Re6IrPt (P-6m2, No. 187) | r²SCAN | mass density 21.40 g/cm^3 | energy relative to competing phases -2 meV atom⁻¹ | energy of cohesion 7.51 eV/atom | DOS at EF 0.56 per eV per atom
Mg9Ag6Sb8 (F-43m, No. 216) | r²SCAN | mass density 5.18 g/cm^3 | energy relative to competing phases 39 meV atom⁻¹ | energy of cohesion 2.60 eV/atom
Hf2ZrMoO (P4/mmm, No. 123) | PBEsol | mass density 11.44 g/cm^3 | energy relative to competing phases 40 meV atom⁻¹ | DOS at EF 0.80 per eV per atom
BiHgZnBF4 (C2, No. 5) | r²SCAN | mass density 5.26 g/cm^3 | energy relative to competing phases 72 meV atom⁻¹ | energy of cohesion 3.68 eV/atom